Computed values

[r²SCAN+rVV10] Sn2SeS3 (space group No. 8): highest phonon frequency = 345 cm-1, highest longitudinal phonon frequency at gamma = 343 cm-1, mean phonon frequency = 192 cm-1, Debye temperature of the mean phonon frequency = 369 K, widest phonon gap = 0 cm-1, zero point energy = 35.7 meV/atom
[r2SCAN] SrZnAsO (space group No. 164): highest phonon frequency = 493 cm-1, highest longitudinal phonon frequency at gamma = 491 cm-1, mean phonon frequency = 202 cm-1, Debye temperature of the mean phonon frequency = 388 K, widest phonon gap = 38 cm-1, zero point energy = 37.6 meV/atom
[r²SCAN+rVV10] MoTe2 (space group No. 11) (remark: may be too low, without LO-TO splitting): highest phonon frequency = 282 cm-1
[r2SCAN] KNa2BO3 (space group No. 59): highest phonon frequency = 1340 cm-1, highest longitudinal phonon frequency at gamma = 1340 cm-1, mean phonon frequency = 394 cm-1, Debye temperature of the mean phonon frequency = 755 K, widest phonon gap = 249 cm-1, zero point energy = 73.2 meV/atom
[r²SCAN+rVV10] CrSnS3 (space group R-3) (remark: may be too low, without LO-TO splitting): highest phonon frequency = 360 cm-1
[r2SCAN] DyRu2Ge2 (space group No. 139): highest phonon frequency = 297 cm-1, mean phonon frequency = 174 cm-1, Debye temperature of the mean phonon frequency = 334 K, widest phonon gap = 0 cm-1, zero point energy = 32.4 meV/atom, isochoric specific heat at 298 K = 0.228 J/(g K)
[r²SCAN+rVV10] CuZnMnSnSe4 (space group No. 82) (remark: may be too low, without LO-TO splitting): highest phonon frequency = 228 cm-1
[r2SCAN] Sr2AgCuO4 (space group No. 123) (remark: may be too low, without LO-TO splitting): highest phonon frequency = 552 cm-1
[r2SCAN] YSi2 (space group P6/mmm): highest phonon frequency = 436 cm-1
[r2SCAN] BeP2 (space group No. 14): highest phonon frequency = 665 cm-1, highest longitudinal phonon frequency at gamma = 665 cm-1, mean phonon frequency = 397 cm-1, Debye temperature of the mean phonon frequency = 762 K, widest phonon gap = 20 cm-1, zero point energy = 73.9 meV/atom
[r²SCAN+rVV10] Ca2SnSe3 (space group No. 164): highest phonon frequency = 258 cm-1, highest longitudinal phonon frequency at gamma = 258 cm-1, mean phonon frequency = 131 cm-1, Debye temperature of the mean phonon frequency = 251 K, widest phonon gap = 0 cm-1, zero point energy = 24.3 meV/atom
[r2SCAN] CaV2O6 (space group No. 12): highest phonon frequency = 1050 cm-1, highest longitudinal phonon frequency at gamma = 1049 cm-1, mean phonon frequency = 401 cm-1, Debye temperature of the mean phonon frequency = 769 K, widest phonon gap = 59 cm-1, zero point energy = 74.5 meV/atom
[r2SCAN] Li2B2S5 (space group No. 63): highest phonon frequency = 972 cm-1, mean phonon frequency = 347 cm-1, Debye temperature of the mean phonon frequency = 665 K, widest phonon gap = 338 cm-1, zero point energy = 64.4 meV/atom, isochoric specific heat at 298 K = 0.890 J/(g K)
[r2SCAN] Ag2ZnSiO4 (space group No. 82): highest phonon frequency = 947 cm-1, highest longitudinal phonon frequency at gamma = 947 cm-1, mean phonon frequency = 344 cm-1, Debye temperature of the mean phonon frequency = 661 K, widest phonon gap = 293 cm-1, zero point energy = 64.0 meV/atom
[r2SCAN] Ca2LaNbO6 (space group R3): highest phonon frequency = 728 cm-1, highest longitudinal phonon frequency at gamma = 728 cm-1, mean phonon frequency = 315 cm-1, Debye temperature of the mean phonon frequency = 603 K, widest phonon gap = 82 cm-1, zero point energy = 58.5 meV/atom
[r²SCAN+rVV10] Sr3Bi2Se6 (space group No. 166): highest phonon frequency = 214 cm-1, highest longitudinal phonon frequency at gamma = 214 cm-1, mean phonon frequency = 112 cm-1, Debye temperature of the mean phonon frequency = 216 K, widest phonon gap = 0 cm-1, zero point energy = 20.9 meV/atom
[r2SCAN] SrZn2O3 (space group No. 71): highest phonon frequency = 647 cm-1, highest longitudinal phonon frequency at gamma = 647 cm-1, mean phonon frequency = 267 cm-1, Debye temperature of the mean phonon frequency = 511 K, widest phonon gap = 52 cm-1, zero point energy = 49.6 meV/atom
[r²SCAN+rVV10] C10H10CuN6O6 (space group No. 2): highest phonon frequency = 3247 cm-1, highest longitudinal phonon frequency at gamma = 3247 cm-1, mean phonon frequency = 996 cm-1, Debye temperature of the mean phonon frequency = 1911 K, widest phonon gap = 1408 cm-1, zero point energy = 185.2 meV/atom
[r²SCAN+rVV10] pharmacolite (CaHAsO4·2H2O): highest phonon frequency = 3605 cm-1, highest longitudinal phonon frequency at gamma = 3605 cm-1, mean phonon frequency = 880 cm-1, Debye temperature of the mean phonon frequency = 1688 K, widest phonon gap = 1286 cm-1, zero point energy = 163.6 meV/atom
[r²SCAN+rVV10] Ag2BeSiTe4 (space group I-4): highest phonon frequency = 455 cm-1, highest longitudinal phonon frequency at gamma = 448 cm-1, mean phonon frequency = 168 cm-1, Debye temperature of the mean phonon frequency = 322 K, widest phonon gap = 177 cm-1, zero point energy = 31.2 meV/atom
[r2SCAN] β1-Ni3Si: highest phonon frequency = 358 cm-1, mean phonon frequency = 233 cm-1, Debye temperature of the mean phonon frequency = 447 K, widest phonon gap = 0 cm-1, zero point energy = 43.4 meV/atom, isochoric specific heat at 298 K = 0.437 J/(g K)
[r2SCAN] WO3 (space group No. 19): highest phonon frequency = 1072 cm-1, mean phonon frequency = 405 cm-1, Debye temperature of the mean phonon frequency = 776 K, widest phonon gap = 147 cm-1, zero point energy = 75.3 meV/atom, isochoric specific heat at 298 K = 0.312 J/(g K); vs lab value: WO3 (phase not stated): Debye temperature = 380 K (1 to 55 K, calorimetric, heat capacity)
[r2SCAN] ε-Ag3Sn (space group Pmmn): highest phonon frequency = 154 cm-1, mean phonon frequency = 91 cm-1, Debye temperature of the mean phonon frequency = 174 K, widest phonon gap = 0 cm-1, zero point energy = 16.8 meV/atom, isochoric specific heat at 298 K = 0.222 J/(g K)
[r²SCAN+rVV10] CaMn8S16 (space group No. 164): highest phonon frequency = 379 cm-1, mean phonon frequency = 228 cm-1, Debye temperature of the mean phonon frequency = 438 K, widest phonon gap = 0 cm-1, zero point energy = 42.4 meV/atom, isochoric specific heat at 298 K = 0.563 J/(g K)
[r²SCAN+rVV10] La2Te4SeS (space group No. 38): highest phonon frequency = 231 cm-1, mean phonon frequency = 116 cm-1, Debye temperature of the mean phonon frequency = 222 K, widest phonon gap = 0 cm-1, zero point energy = 21.5 meV/atom, isochoric specific heat at 298 K = 0.215 J/(g K)
[r2SCAN] fluorite-type NiSi2: highest phonon frequency = 423 cm-1, mean phonon frequency = 283 cm-1, Debye temperature of the mean phonon frequency = 544 K, widest phonon gap = 0 cm-1, zero point energy = 52.7 meV/atom, isochoric specific heat at 298 K = 0.553 J/(g K)
[r²SCAN+rVV10] Cs2CeCl6 (space group No. 164): highest phonon frequency = 304 cm-1, highest longitudinal phonon frequency at gamma = 304 cm-1, mean phonon frequency = 120 cm-1, Debye temperature of the mean phonon frequency = 230 K, widest phonon gap = 97 cm-1, zero point energy = 22.3 meV/atom
[r²SCAN+rVV10] KVH2Cl8 (space group No. 2): highest phonon frequency = 2598 cm-1, highest longitudinal phonon frequency at gamma = 2598 cm-1, mean phonon frequency = 316 cm-1, Debye temperature of the mean phonon frequency = 607 K, widest phonon gap = 2085 cm-1, zero point energy = 58.9 meV/atom
[r2SCAN] scheelite YNbO4: highest phonon frequency = 831 cm-1, highest longitudinal phonon frequency at gamma = 831 cm-1
[r2SCAN] Y3AlVS7 (space group No. 173): highest phonon frequency = 496 cm-1, highest longitudinal phonon frequency at gamma = 495 cm-1, mean phonon frequency = 224 cm-1, Debye temperature of the mean phonon frequency = 431 K, widest phonon gap = 69 cm-1, zero point energy = 41.7 meV/atom
[r2SCAN] β-Rb2C2O4: highest phonon frequency = 1711 cm-1, highest longitudinal phonon frequency at gamma = 1711 cm-1, mean phonon frequency = 487 cm-1, Debye temperature of the mean phonon frequency = 934 K, widest phonon gap = 441 cm-1, zero point energy = 90.6 meV/atom
[r2SCAN] normal spinel Mg2TiO4 (space group No. 227): highest phonon frequency = 833 cm-1, highest longitudinal phonon frequency at gamma = 833 cm-1, mean phonon frequency = 410 cm-1, Debye temperature of the mean phonon frequency = 786 K, widest phonon gap = 61 cm-1, zero point energy = 76.2 meV/atom